Simulation summary

PbTi2SnO6 in Fm-3m was studied in SevenNet-0 (machine-learned potential), where its formation energy from the elements equals -2.27 eV atom⁻¹.
Within DFT-PBE, VNbC2 in P4/mmm is found to have a formation energy from the elements of -0.49 eV atom⁻¹.
Sr2HfZrO6 in Fm-3m was studied in MACE-MPA-0 (machine-learned potential), where its formation energy from the elements equals -3.44 eV atom⁻¹.
Bi2Sr2CaCu2O8 in I4/mmm was studied in RPBE (remark: doubtful: it includes the strain energy of another functional's geometry), where its formation energy from the elements equals -1.48 eV atom⁻¹.
TbNi3Sn2 in P-62m was studied in DFT-PBE, where its formation energy from the elements equals -0.45 eV atom⁻¹.
Within DFT-r2SCAN, TaNb2N3 in Cm is found to have a formation energy from the elements of -1.37 eV atom⁻¹.
LiPd in P-6m2 was studied in MACE-MPA-0 (machine-learned potential), where its formation energy from the elements equals -0.44 eV atom⁻¹.
Within AM05, Nb4AsP3 in P1 (remark: doubtful: it includes the strain energy of another functional's geometry) is found to have a formation energy from the elements of -0.98 eV atom⁻¹.
Ca5Bi3 in P6_3/mcm was studied in revPBE+D3(BJ) (remark: doubtful: it includes the strain energy of another functional's geometry), where its formation energy from the elements equals -0.91 eV atom⁻¹.
Within DFT-r2SCAN, IrNiSi2 in Pmm2 is found to have a formation energy from the elements of -0.48 eV atom⁻¹.
Within DFT-r2SCAN, ScPO4 in I-4 is found to have a formation energy from the elements of -3.02 eV atom⁻¹.
Within vdW-DF-cx, Ta3VC4 in Pmmm is found to have a formation energy from the elements of -0.63 eV atom⁻¹.
SnGeSiO6 in P2 was studied in DFT-PBE (remark: doubtful: it includes the strain energy of another functional's geometry), where its formation energy from the elements equals -1.80 eV atom⁻¹.
Hf4In2CN in P-3m1 was studied in DFT-PBE (remark: doubtful: it includes the strain energy of another functional's geometry), where its formation energy from the elements equals -0.93 eV atom⁻¹.
Within DFT (LDA), In2GaAlN4 in P1 (P1 order with 67% unlike pairs) (remark: doubtful: it includes the strain energy of another functional's geometry) is found to have a formation energy from the elements of -0.60 eV atom⁻¹.
Sn3Ge2Pb in Imm2 was studied in revTPSS (remark: doubtful: it includes the strain energy of another functional's geometry), where its formation energy from the elements equals 0.13 eV atom⁻¹.
Within DFT-r2SCAN, Pt2NBr in P-4m2 is found to have a formation energy from the elements of 0.40 eV atom⁻¹.
Within PBEsol+D3, Cd3ZnS3Se in R3m is found to have a formation energy from the elements of -0.72 eV atom⁻¹.
Within PW91, trigonal Mg3As2 is found to have a formation energy from the elements of -0.66 eV atom⁻¹. When Mg3As2 (cubic, Ia-3) is measured, the formation enthalpy is -421 kJ/mol.
MnNiP2 in P-3m1 was studied in PET-OMat-S (machine-learned potential), where its formation energy from the elements equals -0.48 eV atom⁻¹.
Within MACE-MPA-0 (machine-learned potential), RhCuAl in P3m1 is found to have a formation energy from the elements of -0.29 eV atom⁻¹.
Within SevenNet-l3i5+D3(BJ) (machine-learned potential), ZrTi2Si3O12 in P1 is found to have a formation energy from the elements of -2.89 eV atom⁻¹.
Within DFT (LDA), CuAu-ordered Ga2PAs in P-4m2 is found to have a formation energy from the elements of -0.37 eV atom⁻¹.
Within DFT-PBE, MnGa2Se4 in I-42m (remark: not the ground state) is found to have a formation energy from the elements of -0.55 eV atom⁻¹.